Simulation summary

* BaLa2Cu6 (P6/mmm): r²SCAN states at the Fermi level per eV per atom of its element (Ba 5d) 0.66, states at the Fermi level per eV per atom of its element (La 5d) 1.13, states at the Fermi level per eV per atom of its element (La 4f) 0.11, states at the Fermi level per eV per atom of its element (Cu 3d) 0.062
* Hg2TeBr3 (P21/c): r²SCAN+rVV10 elastic constant (C44) 10.1 GPa, elastic constant (C55) 5.1 GPa, elastic constant (C66) 9.9 GPa, elastic constant (C15) 1.9 GPa, elastic constant (C25) 1.4 GPa, elastic constant (C35) 2.9 GPa
* pyrochlore Cd2Ru2O7: r²SCAN mean Bader basin volume (Cd) 14.4 Å³, mean Bader basin volume (Ru) 9.7 Å³, mean Bader basin volume (O) 11.7 Å³
* AuSbSe (Pm): r²SCAN mean Bader charge (Au) -0.29 e, mean Bader charge (Sb) 0.74 e, mean Bader charge (Se) -0.44 e